Computed values

Q: What does PBEsol give for the (010) face of tantalum niobium arsenide (TaNbAs2) in Imm2, orthorhombic (6.9 Å thick)?
A: The mean distance to the nearest neighbour is 2.543 Å, the distance between the film's outermost nuclei is 5.573 Å and the shortest distance between two atoms is 2.461 Å.

Q: What does LDA give for Ga substituting for Si (site 1 of 3) in Ti2GeSi3 in C222 (5.56% Ga)?
A: The density of states within about 0.4 eV of the Fermi level is 0.386 states/eV per atom.

Task: estimate the PBEsol result for hafnium titanium nitride (Hf2TiN3) in Immm, orthorhombic.
Answer: formation energy -2.0 eV/atom

Q: What does HSE06@PBE give for a Si substitutional on As in KAs4O6Cl in P6/mmm, hexagonal (1 out of 12)?
A: The calculated widest gap near the Fermi level is 2.799 eV, the calculated gap between filled and empty levels is 2.799 eV, the net spin moment of the cell is 1 μB and the largest spin moment on one atom is 0.264 μB.